At the HSE06@PBE level, the (110) surface of zinc-blende InP (F-43m) (10.4 Å film) shows a theoretical E_gap of 1.6 eV. Measurements on bulk InP (zincblende, F-43m) find a band gap of 1.34 eV (300 K, direct). At the PBE0@PBE level, the (010) surface of InAl2GaAs3Sb (Cm) (6.2 Å film) shows a theoretical E_gap of 1.6 eV.